{"compound": "hexagonal CaMg3Zn3", "space_group": "P63/m", "method": "DFT-r2SCAN", "optical reflectivity R at 450 nm [%]": 76, "optical reflectivity R at 550 nm [%]": 78, "optical reflectivity R at 633 nm [%]": 78, "optical reflectivity R at 650 nm [%]": 78}